Task: estimate the DFT-r2SCAN result for Zr2CoS4 (Cm).
Answer: total magnetic moment per atom 0.1 μB/atom

Q: What does vdW-DF-cx give for the (11-20) facet of CoPt2Ni (R-3m) (8.0 Å thick film)?
A: The total magnetic moment per atom is 0.9 μB/atom.

Q: What does DFT-PBEsol give for NbMnRuIr (F-43m)?
A: The total magnetic moment per atom is 1.2 μB/atom.

Task: estimate the DFT-HSE06 result for the (1 1 0) facet of Zr2TaFe (P4mm) (4.4 Å thick film).
Answer: total magnetic moment per atom 0.1 μB/atom

Q: What does SCAN+rVV10 give for the (1 1 0) facet of Mn2IrAl (F-43m) (8.3 Å thick film)?
A: The total magnetic moment per atom is 2.1 μB/atom.

Q: What does PBEsol+SOC give for the (11-20) facet of Li2NbVSe4 (P-6m2) (3.4 Å thick film) (remark: doubtful)?
A: The total magnetic moment per atom is 0.2 μB/atom.

Q: What does DFT-HSE06 give for the (100) surface of Sc5Co2In4 (Pbam) (3.7 Å film)?
A: The total magnetic moment per atom is 0.1 μB/atom.

Task: estimate the DFT-r2SCAN result for the (11-20) facet of Co2PdNi (P-6m2) (6.4 Å thick film).
Answer: total magnetic moment per atom 1.2 μB/atom

Q: What does DFT-PBEsol give for the (1 1 0) facet of Fe2Co3Pt5 (P4/mmm) (7.6 Å thick film)?
A: The total magnetic moment per atom is 1.4 μB/atom.

Q: What does r2SCAN+D3(BJ) give for the (0 1 0) facet of Sc2V2O7 (C2/m) (4.4 Å thick film)?
A: The total magnetic moment per atom is 0.2 μB/atom.

Task: estimate the HISS result for TbCo2B2 (I4/mmm) (remark: not the ground state).
Answer: total magnetic moment per atom 1.2 μB/atom

Q: What does DFT-HSE06 give for the (10-10) facet of LiTl2TiCl6 (R-3) (6.0 Å thick film)?
A: The total magnetic moment per atom is 0.1 μB/atom.